{"formula": "TaNb3P4", "sg": "Cc", "case": "Cc order with 50% unlike pairs", "xc": "PET-OMat-S (machine-learned potential)", "energy of formation [eV/atom]": -0.97}